[HSE06 hybrid DFT] missing O atom near the interface of amorphous La2O3 with amorphous SiO2, d = 4.9 Å from interface 1 into a-La2O3, local coordination 4 × La (remark: one site in one model; this method missed its lab check): a_iso (139La, atom with the most spin, q = +1) = 274.2 MHz